| Compound | Symmetry | System | Method | Remark | Result |
|---|---|---|---|---|---|
| 4H-SiC (P63mc) with Tl on 2.78% of the Si sites (1.3×10²¹ cm⁻³) | - | periodic array of neutral dopants, site beside 4 C (hexagonal), at the undoped r2SCAN lattice, site symmetry 3m, no spin-orbit coupling | HSE06 on r2SCAN geometries | not checked against measurements; another form is close in energy, and other methods may prefer it | total moment μ_tot per dopant 1 μB; local spin moment m_Tl 0.08 μB; magnetic moment on the atoms neighboring Tl 0.35 μB |
| Ru2Al3 | I4/mmm | Cl on Al's site near Al on Ru's site | PBEsol + defect scattering theory | not checked against measurements | direction-averaged residual resistivity per atomic percent in the dilute limit 58.2 μΩ cm per at.% |
| tungstenite (WS2) | P6_3/mmc | C_S-V_W pair, 2H polytype, at the measured lattice, charge -2, C1 symmetry, local vibrational mode: the 4th highest of 4, mostly of atoms other than the defect's C, in a phonon gap | r2SCAN | - | modal KE fraction (S neighbour, 1.80 Å from defect C) 0.40; modal KE fraction (S neighbour, 1.79 Å from defect C) 0.22; fractional contribution to the mode kinetic energy from a S atom in the neighbourhood of the defect 0.09; fractional contribution to the mode kinetic energy from a W atom in the neighbourhood of the defect 0.09; mode KE fraction on one W (2.13 Å from defect C) 0.05; kinetic energy distribution (KED) fraction for the C atom in the defect 0.04 |
| bare Ir(111) | - | band of the antisymmetric deformation of CH3 bonded to N (the higher in wavenumber of 2 such; 2 modes per cell) at the reacting site before the step SiMe3* → SiMe2* + Me* (earlier: SiMe3(NMe2) dissociates at its bond to NMe2), 1.0 nm² cell | PBEsol | such values missed their lab check in r2SCAN+rVV10 | intensity-weighted mean harmonic frequency 1399 1/cm |
| reaction Mo((CH3)3CN)2* → Mo((CH3)3CN)* + (CH3)3CN* on Mo/N-terminated β-Mo2N(001) | - | - | r2SCAN+rVV10//rev-vdW-DF2 | this method puts whole depositions too far uphill; the program warned about an electronic state | energy of reaction with all species adsorbed separately 1.44 eV |
| H on O's site in a stack of amorphous ZrO2 between TiN(001) electrodes with 5.2 more O per nm² | - | 1.9 Å from the electrode's outer plane at interface 1, at a site bonded to 1 Ti + 2 Zr, 8.6×10¹³ per cm² | LAK | one site in one model; includes a wider rearrangement of the stack; only its sign was checked against measurements | shift in electron barrier height (positive if the EWF increases) -0.15 eV |
| TiB2 | P6/mmm | Cl trapped at a vacancy of B, Cl next to 3 B and 6 Ti, including the vacancy's formation, Cl taken from HCl with release of H2, removed B referred to the pure element | r2SCAN+rVV10 on rescaled r2SCAN geometries | not checked against measurements | E_sol (no ZPE) 9.64 eV; heat of solution with the ZPE correction calculated in r2SCAN 9.65 eV |
| F-terminated m-HfO2(-111) (18.3 F nm⁻²) | - | S atom (in F3S, which has no bond to the surface; bonded to 3 F) of reacted SF4 (split into F3S (with no bond to the surface) and F (on Hf)), 0.76 nm⁻² coverage | r2SCAN on r2SCAN+rVV10 geometries | the surface is metastable, as it has a lower form; other products may be lower | S Bader charge (ground state) 2.75 e |
| Si substituting for C near the SiO2/4H-SiC interfaces on the (0001) and (000-1) faces, model 3 | - | 0.7 Å from the SiO2/4H-SiC(0001) interface (Si face, interface 1), on the SiC side, site bonded to 4 Si | TASK | one site in one model; shallow levels aren't counted | charge state stable throughout the bandgap of 4H-SiC 0.00 e |
| (0001)-oriented crystalline SiO2 (α-quartz) with 9.7 geminal surface hydroxyls per nm² | - | surface O atom (bonded to H and Si, and to In of the adsorbate; donating an H bond to O; 0.2 Å below the adsorbate-free surface's top heavy atom) beside intact adsorbed InCl3, 0.70 nm⁻² coverage | r2SCAN+rVV10 | - | d(O–H) 1.01 angstrom; d(O–Si) 1.65 angstrom; O–In(ads) bond length 2.21 angstrom; H···O distance of the donated hydrogen bond 1.59 angstrom |
| hydroxylated MgO(111), with 13.1 bridging OH per nm² | - | band of the Mo-O stretch of O bonded to three Mg and Mo (mixed with the symmetric Mg-O stretch of O bonded to three Mg and Mo; skeletal bend at Mg bonded to six O; one mode per cell) at the reacting site after the step O-H* + MoO2Cl2 → O-MoO2Cl* + HCl, lateral cell size 0.9 nm² | PBEsol | not checked against measurements; the product may have lower forms | surface-normal component of the infrared intensity per cell 57 km/mol |
| an extra Ga atom in amorphous La2Si2O7 | - | charge +3, mean over cells | PBEsol on r2SCAN geometries | not checked against measurements; a learned potential made the glass; a lower path may be missing | Em (10 Å, from lowest-energy site) 3.07 eV |
| [Pt(C2H3O2)2(H2O)2] in aqueous solution | - | square planar, singlet, ligand bound by 2 carboxyl O; ligand, in any protonation state: acetate | B3LYP-D4/C-PCM with no outer waters | - | distance from the most positive H to its bonded O atom 0.973 angstrom; ZPE 402.9 kJ/mol; number of atoms coordinated to Pt 4 |
| the reaction RuCp2* → Ru(Cp)* + (Cp)* on Ru(10-15) precovered with 11.8 H per nm² | - | 1.69 nm² cell | rev-vdW-DF2 | - | Ru-C bond length in the transition state (breaking bond) 2.79 angstrom; magnitude of the imaginary vibrational wavenumber at the saddle point, slab kept rigid 73 1/cm; Q_ads^TS (Bader, net) -0.30 e; ZPE correction to the forward barrier -0.01 eV |
| H-covered Si(001)-2×1, strained by −3.0% in its plane | - | neutral S atom on Si's site, 2.22 nm² cell | rev-vdW-DF2//r2SCAN+rVV10 | r2SCAN+rVV10 missed its lab check; a carrier lies partly on the slab's underside; includes a rearrangement of the surface | segregation energy from the ninth atomic layer to the top atomic layer (negative if favourable) -0.46 eV; E_seg (9th → 2nd atomic layer), negative when favorable -0.31 eV; segregation energy L9 → L3 (under a dimer row), negative if segregation is favoured -0.43 eV |
| Si(110), with one F on each top Si atom | - | etch step (*Si)(*SiF)SiF2 + Br(g) → (*Si)SiBrF2 + *SiF• (Br• breaking the Si-Si chain bond; once the site has reacted with 1 F2), 1.25 nm² cell | RPBE//r2SCAN+rVV10 | not checked against measurements; without the halogen atom's spin-orbit coupling | energy change from the separated reactants to the product -0.43 eV |
| non-crystalline In-Zn oxide of metal composition In:Zn = 5:1 | - | In atom (bonded to 5 O; 3.75 Å from the defect) at an O vacancy (charge 0; the missing O was bonded to 3 In; nearest metals In at 1.6 Å, In at 1.7 Å, In at 2.0 Å and In at 3.8 Å) | r2SCAN | not checked against measurements; a learned potential made the glass; with the core hole its sign may differ | In 1s XPS binding energy shift (initial-state approximation) referenced to the mean of all In sites in the defect-free film 0.28 eV; initial-state In 1s core-level binding energy shift relative to the same atom in the defect-free structure 0.10 eV |
| amorphous In-Ga-Zn oxide (In:Ga:Zn = 3:2:1) | - | In atom (bonded to 6 O at 2.13 to 2.32 Å), defect-free, quenched sample 8 | LAK on r2SCAN geometries | such values missed their lab check, which had only other elements; a learned potential made the glass | nuclear quadrupole interaction constant C_Q(¹¹⁵In) 190 MHz |
| single Cu adatom on 3% biaxially tensile-strained Ag(111) | - | - | PBEsol | not checked against measurements | hopping barrier along the easiest diffusion direction 0.088 eV |
| amorphous 1:3:2 indium-gallium-zinc oxide | - | H atom (neighbours In at 1.73 Å (which has 5 O), In at 2.03 Å (5 O), Ga at 2.16 Å (5 O); nearest O at 2.41 and 2.46 Å) at an O vacancy with one H 4.2 Å away (charge 0; as H on metal; the missing O was bonded to 2 In and 1 Ga; the metals nearest to the vacant site are Ga at 1.9 Å, Zn at 1.9 Å, Zn at 2.3 Å, In at 3.1 Å and Ga at 3.8 Å) | LAK on r2SCAN geometries | a learned potential made the glass; this form is never the stable one in HSE06 | s-orbital spin population in the atom's PAW sphere 0.001 electrons |
| 3C-SiC | - | point defect Co_Si, 3C polytype, charge 0, spin 1/2, about Cs symmetry, nucleus: Si with 4 C at 1.86 to 1.89 Å, 3.13 Å from the atom with the most spin | r2SCAN on HSE06 geometries | the isotropic part lacks core polarization | isotropic ²⁹Si hyperfine parameter A_iso -17.4 MHz; anisotropic HF interaction constant b for ²⁹Si (defined by A∥ = a + 2b) -1.74 MHz |
| PO* → O* + P* on Rh(100) | - | - | rev-vdW-DF2 | not checked against measurements | energy of reaction with all species adsorbed separately 0.01 eV |
| substitutional N on an O site near the amorphous Al2O3/amorphous InGaZn4O7 interface | - | site with 1 Al, 1 Ga and 2 Zn neighbors in amorphous Al2O3, 0.3 Å away from interface 1 | TASK | one site in one model; one charge is only metastable; the glass itself may hold the carrier; includes a wider rearrangement of the stack; not converged with the cell's size; an unsure charge correction; the same calculation in HSE06 missed its lab check | +5/+4 CTL referenced to the VBM of amorphous InGaZn4O7 -0.04 eV |
| gaseous MgCp(CF3)⁺ | - | doublet, cation of: (cyclopentadienyl)(trifluoromethyl)magnesium | ωB97X-D3(BJ) | - | Hirshfeld charge on Mg 0.69 e; Hirshfeld charge of the cyclopentadienyl ligand 0.61 e; Hirshfeld charge of the trifluoromethyl group -0.30 e; Hirshfeld spin population on the Mg atom 0.07; Hirshfeld spin population on the Cp ligand 0.94; net spin population on the trifluoromethyl moiety from Hirshfeld partitioning 0.00 |
| the gas-phase ion-pair formation e⁻ + ScH(NMe2)2 → ScH(NMe2)⁻ + NMe2⁺ (rearranged) + e⁻ | - | - | CCSD(T)//ωB97X-D3(BJ) | not checked against measurements; spin-contaminated | minimum energy thermochemically required for the reaction at 0 K 9.02 eV |
| aqueous reaction S(O)2(OH)(OOH) + H15FOSi10 (SMILES O[Si]1(F)[SiH]2[SiH2][SiH]3[SiH2][SiH]([SiH2]2)[SiH2][SiH]1[SiH2]3) → H2SO4 + H15FO2Si10 (SMILES O[Si]1(F)O[SiH]2[SiH2][SiH]3[SiH2][SiH]([SiH2]2)[SiH2][SiH]1[SiH2]3) | - | undissociated species, c = 1 mol/L, pure H2O as implicit solvent only | ωB97M-V/C-PCM//B3LYP-D4 | checked against only a few measurements | G(products) − G(reactants) at 25 °C -540.3 kJ/mol |
| non-crystalline In-Zn oxide of metal composition In:Zn = 2:1 | - | O atom (bonded to 3 In and 1 Zn at 2.08 to 2.36 Å), pristine, quenched model 5 | LAK on r2SCAN geometries | such values missed their lab check; a learned potential made the glass | ¹⁷O C_Q 2.89 MHz |
| zircon-type HfSiO4 | - | P_Si-Y_Hf pair, charge -1, spin 1/2, about C1 symmetry, nucleus: O with 1 P at 1.68 Å and 2 Hf at 2.08 to 2.19 Å, 1.68 Å from the atom with the most spin | PBEsol on HSE06 geometries | this charge is never the stable one | ¹⁷O A_iso -130 MHz; ¹⁷O anisotropic hfi parameter (A∥ − a)/2 -24.4 MHz; electric quadrupole interaction constant eQV_zz/h of O-17 -3.81 MHz; Voronoi spin population of the atom 0.159 electrons |
| AlSb | - | point defect Pt_i | HSE06 | a lower state may be missing; a charge may not be stable; a further charge may be stable; this method missed its lab check | upper limit of the stable charge-state range 0.00 e; lowest thermodynamically stable charge state -2 e |
| zinc blende ZnO with Li on 4.17% of the cation sites and Y on 4.17% of the cation sites | - | stress-free, one quasi-random Zn44Li2Y2O48 cell | HSE06 on r2SCAN+rVV10 geometries | this method missed its lab check | calculated bandgap (counting any defect levels) 2.4 eV |
| 8-formula-unit perovskite BaTiO3 cell containing 1 Al and 1 Nb in place of Ti atoms | - | most stable configuration found, fully relaxed cell, monoclinic Cm, pseudocubic a ≤ b ≤ c, monodomain, constant strain, T = 0 K | r2SCAN+rVV10 with PBEsol's Born charges and ε∞ | this method missed its lab check; the cell is polar, so this may be a frozen ferroelectric's response | mean static dielectric constant ε0 67.5; static relative permittivity along the a axis 79.5; εb(0) 79.5; static dielectric constant along c 43.7 |
| InAs | - | point defect Zn_i, q = +2, defect density 1×10²⁰ cm⁻³, without phonon-carrier scattering | r2SCAN + T-matrix and Boltzmann transport | this method missed its lab check on dopants that give free carriers; the defect's scattering is probably a little low; the host's gap nearly or wholly closes in this functional | phonon heat conductivity at a temperature of 200 K 21.0 W/(m K); phonon heat conductivity at a temperature of 400 K 11.4 W/(m K); phonon heat conductivity at a temperature of 600 K 7.63 W/(m K) |